Simulation summary

delafossite AlCuO2 (R-3m), p-type conduction | r2SCAN + spin-orbit coupling | Seebeck coefficient at 900 K (doping 1e+18 per cm³): 896 μV/K | Seebeck coefficient at 900 K (doping 1e+19 per cm³): 698 μV/K | Seebeck coefficient at 900 K (doping 1e+20 per cm³): 499 μV/K | Seebeck coefficient at 900 K (doping 1e+21 per cm³): 299 μV/K